Calculated properties

DFT (PBEsol) gives SrSnTeO6 (P312) (remark: without LO-TO splitting) an ω_max(Γ) of 660 1/cm.